Task: estimate the LDA result for YSc2Ge4 (yttrium scandium germanide) (No. 71).
Answer: density of electronic states g(E) within roughly 0.2 eV on either side of the Fermi level 0.375 states/eV per atom

Task: estimate the r2SCAN result for Hf4CuNi3Ge8 (hafnium copper nickel germanide) (No. 121).
Answer: heat of formation -0.5 eV per atom

Q: What does MACE-MPA-0 (machine-learned potential) give for Na8Mo2N4SO3 (No. 1) (5 GPa)?
A: The volume per atom is 15 Å³/atom.

Q: What does r2SCAN give for Tl2TeCl4I2 (I4/m)?
A: The heat of formation is -0.8 eV per atom.

Q: What does r2SCAN give for Ti2Ni intermetallic (No. 140)?
A: The mass density is 5.817 g/cm3, the mean nearest-neighbour (NN) spacing is 2.526 Å, the a-axis lattice constant is 5.998 Å, the c-axis lattice parameter is 4.902 Å and the average distance from the Ni site to its 10 nearest neighbors is 2.541 Å.

Q: What does r2SCAN give for HfSnO4 (hafnium tin oxide) (No. 115) (3 GPa)?
A: The calculated Eg^dir is 2.854 eV.

Task: estimate the PET-MAD-S 1.6 (machine-learned potential) result for BaAgZn6 intermetallic (No. 123).
Answer: volume per atom 20 Å³/atom

Task: estimate the PBEsol result for Al2SSe2 (Cc).
Answer: heat of formation -0.9 eV per atom

Task: estimate the PBEsol+DMFT result for WTiO4 (tungsten titanium oxide) (No. 109) (+1.6% (001) biaxial strain).
Answer: maximum PM-phase persistent d-shell moment 0.080 μB, maximum short-time (τ = 0) d-shell moment 1.225 μB and quasiparticle mass renormalization 1.046

Q: What does rVV10 give for C14H14B2N2O12Pt (No. 2) (6 GPa) (remark: doubtful: the cell isn't fully relaxed; without LO-TO splitting)?
A: The highest Γ-point phonon frequency is 3419 1/cm.

Task: estimate the PBEsol result for WPt4 (I4/m).
Answer: density of electronic states g(E) within roughly 0.2 eV on either side of the Fermi level 0.852 states/eV per atom, Voigt–Reuss–Hill shear modulus 125.6 GPa, VRH Young's modulus 331.7 GPa, elastic constant C11 451.0 GPa, elastic constant C12 222.2 GPa and elastic constant C13 246.7 GPa

Task: estimate the rMS-RPBEl result for BaCaCu8P4 (barium calcium copper phosphide) (No. 12) (+1.5% (100) biaxial strain).
Answer: density of electronic states g(E) within roughly 0.4 eV on either side of the Fermi level 0.340 states/eV per atom